Simulation summary

CaAg2Se2 (space group P-3m1), (11-20) surface, 6.4 Å film / DFT-r2SCAN / IP 4.88 eV
CsHO (space group Pnma), (100) surface, 8.8 Å thin film / DFT-HSE06 / IP 4.58 eV
Cs₃H₂F (space group I4/mmm), (100) surface, 4.3 Å thin film / DFT-HSE06 / IP 3.64 eV
SnTeS4, neutral Te-on-S antisite (next to 1 Sn and 2 Te) in a sheet, 36-atom cell / DFT-PBEsol (remark: doubtful) / IP 5.89 eV
ZnBaSe₂ (space group Pnma), (001) surface, 15.2 Å thin film / DFT-r2SCAN / IP 5.11 eV
ZnCa₂NAs (space group P2₁/m), (100) surface, 6.3 Å thin film / DFT-r2SCAN / IP 2.42 eV
BiFePb₂O₆ (space group C2/m), (010) surface, 11.3 Å thin film / DFT-HSE06 (remark: not the ground state) / IP 6.22 eV
HfCu₂SSe₂ (space group C2/m), (001) surface, 19.9 Å thin film / DFT-r2SCAN / IP 4.60 eV
TaCa₃N₃ (space group Cmcm), (001) surface, 7.6 Å thin film / HISS / IP 3.31 eV
Al₂BPAs₂ (space group P3m1), (112̄0) surface, 9.4 Å thin film / HISS+SOC / IP 5.58 eV
BSe (space group Fmm2), sheet, 3 layers / v2-sregTM / IP 5.46 eV
PbO₂ (space group I4/m), (100) surface, 11.2 Å thin film / DFT-HSE06 / IP 8.17 eV